First-principles data

[r2SCAN+rVV10] monoclinic MgPSSe₂ in No. 12: second-order elastic constant C11 = 99.1 GPa, second-order elastic constant C12 = 27.4 GPa, second-order elastic constant C13 = 5.5 GPa, second-order elastic constant C22 = 95.9 GPa, second-order elastic constant C23 = 8.6 GPa, second-order elastic constant C33 = 31.4 GPa
[r²SCAN] monoclinic MoTa₈W₂ in No. 12: second-order elastic constant C44 = 74.2 GPa, second-order elastic constant C55 = 84.9 GPa, second-order elastic constant C66 = 72.3 GPa, second-order elastic constant C15 = -12.1 GPa, second-order elastic constant C25 = -5.0 GPa, second-order elastic constant C35 = 9.1 GPa
[r²SCAN] orthorhombic As₆Ca₅Si₂ in No. 55: second-order elastic constant C44 = 30.9 GPa, second-order elastic constant C55 = 25.1 GPa, second-order elastic constant C66 = 43.7 GPa
[r2SCAN+rVV10] monoclinic Rb₂S₃U in No. 12: second-order elastic constant C46 = 9.0 GPa